[r2SCAN] tin germanide (SnGe) in Pmma, #51, (001) slab, H-terminated 6.2 Å slab: electron affinity (EA) = 4.18 eV
[PBEsol] ruthenium silver oxide (RuAgO₄) in C2/c, #15: unit-cell edge length a = 7.173 Å, b-axis lattice constant = 11.67 Å, lattice parameter c = 5.073 Å
[PBEsol] barium rhodium silicide (BaRh₂Si₂) in P2₁/c, #14: calculated bandgap energy = 0.00 eV
[WC] GaB₃N₃P in P3m1, #156, (11-20) slab, film thickness 7.2 Å (remark: doubtful: it includes the strain energy of another functional's geometry): E_surf = -0.04 J m-2
[HSE12s] La₆CSb₂, (111)-oriented film, around 12 Å in thickness, indices relative to the ordered structure's axes, outermost La exchanged for Y: WF = 3.52 eV
[SCAN] strontium calcium phosphide (Sr₂CaP₄) in Fdd2, #43, (010) slab, film thickness 4.3 Å (remark: doubtful: it includes the strain energy of another functional's geometry): E_surf = 0.60 J m-2
[HSE06] intermetallic Ba₂MgPd₄In₃ in P-4m2, #115, neutral Mg on the Pd site (Mg(Pd)) (site 1 of 3), 30 atoms per supercell: average DOS within approximately ±0.4 eV of the Fermi level = 0.479 states/eV per atom
[PET-MAD-S 1.6 (machine-learned potential)] Ba5TaN4F2 in Amm2, neutral Ba vacancy (4-fold site), 36-atom cell, from the pure elements: E_f = 0.37 eV